Crystal	Symmetry	System	Theory	Outer atoms move out from slab middle (O) [Å]
Ba3AlO	Pm-3m	(111) surface, ending in half a plane of O over Ba3Al	r2SCAN+rVV10	-0.59